Simulation summary

r2SCAN+rVV10 shifted to the HSE06 gap predicts that C9H12N2O4 in P21 has a refractive index (589 nm, 23° from c) of 1.77, a b-axis refractive index at 589 nm of 1.82 and a RI at 589 nm (vibration direction 27° from a) of 1.87.
DFT (r2SCAN) gives 193Ir Mössbauer spectroscopy of holmium iridium silicide (HoIrSi3) in I4mm an isomeric shift of iridium referred to Ir metal of 0.83 mm/s.